{"formula": "TlCd₃O₄", "sg": "Pmn2₁, No. 31", "xc": "r2SCAN", "average net Bader charge per Tl atom [e]": 1.19, "average net Bader charge per Cd atom [e]": 1.17, "average net Bader charge per O atom [e]": -1.18}
{"formula": "MgSn(AsO₄)₂", "sg": "C2/m, No. 12", "xc": "r²SCAN shifted to the HSE06 gap", "index of refraction for b-polarized light (589 nm)": 1.79, "n (λ = 589 nm, E at 20° to a)": 1.79, "n (λ = 589 nm, E at 21° to c)": 1.84}